{"compound": "Mo2GeSi3", "space_group": "Amm2", "method": "LAK", "volume [Å³/atom]": 14.0}